DFT results

Electrons in the conduction band of Ba2Ta2O7 [#63] was studied in r2SCAN + SOC, where its maximum power factor divided by relaxation time at room temperature with a Seebeck coefficient magnitude of at least 100 μV/K equals 4.7 ×10¹⁰ W/(m K² s).
Within r2SCAN + SOC, AgCuZnSiTe4 [#82] (remark: The undoped crystal's own electrons and holes change the coefficient by 10 μV/K or more up to 10¹⁹ per cm³ at 600 K and up to 10¹⁹ at 900 K, and the second set's often at heavier doping and lower temperature too. Those values, of which some even have their sign reversed, hang on the gap, and on giving electrons and holes the same relaxation time. r2SCAN usually makes a gap too narrow. HSE06 gives these bands a gap of 0.79 eV) is found to have an intrinsic electron or hole concentration at room temperature of 7.8e+15 cm⁻³, an intrinsic electron or hole concentration at 600 K of 8.1e+17 cm⁻³ and an intrinsic electron or hole concentration at 900 K of 5.6e+18 cm⁻³.
Electrons in the conduction band of LiAgV2O4F4 [#13] was studied in HSE06 + SOC (remark: The electrons are so heavy that they may hop rather than move in bands, which the calculation assumes), where its thermoelectric power (TEP) at room temperature with doping of 1e+18 per cubic centimetre equals -830 μV/K, its thermoelectric power (TEP) at room temperature with doping of 1e+19 per cubic centimetre equals -632 μV/K, its thermoelectric power (TEP) at room temperature with doping of 1e+20 per cubic centimetre equals -433 μV/K and its thermoelectric power (TEP) at room temperature with doping of 1e+21 per cubic centimetre equals -235 μV/K.
Electrons in 2H-MoSe2 [P63/mmc] was studied in PBEsol on HSE06 bands + SOC, where its drift mobility μ_a along a at room temperature equals 150 cm²/Vs and its c-axis drift mobility (300 K) equals 170 cm²/Vs.
Electrons in the conduction band of dicopper sulfide (Cu2S) [#96] was studied in r2SCAN + SOC (remark: The undoped crystal's own electrons and holes change the coefficient by 10 μV/K or more up to 10¹⁸ per cm³ at 900 K, and the second set's often at heavier doping and lower temperature too. Those values hang on the gap, and on giving electrons and holes the same relaxation time. r2SCAN usually makes a gap too narrow. HSE06 gives these bands a gap of 1.73 eV), where its thermoelectric power (TEP) at room temperature with doping of 1e+18 per cubic centimetre equals -333 μV/K, its thermoelectric power (TEP) at room temperature with doping of 1e+19 per cubic centimetre equals -152 μV/K and its thermoelectric power (TEP) at room temperature with doping of 1e+20 per cubic centimetre equals -50 μV/K.
CaAl2Sb2O7 [R32] was studied in r2SCAN, where its c_v at 298 K equals 0.487 J g⁻¹ K⁻¹.
Within r2SCAN+rVV10, YBiS3 [P21/m] (at 300 K) is found to have a lattice thermal conductivity κ_L of 3.6 W/(m K), an isotope-pure lattice thermal conductivity (LTC) of 3.6 W/(m K), a lattice thermal conductivity of a polycrystal with 100 nm grains of 2.2 W/(m K), a thermal diffusivity α (lattice only) of 2.4 mm²/s, an isochoric heat capacity Cv of 1.50 MJ/(m³ K) and a heat-capacity-weighted anharmonic linewidth (% of frequency) of 1.8.
CaAs [#189] (T = 600 K) was studied in r2SCAN+rVV10, where its phonon frequency below which 50% of the heat is carried for a grain size of 100 nm equals 72 cm-1 and its phonon frequency below which 90% of the heat is carried for a grain size of 100 nm equals 162 cm-1.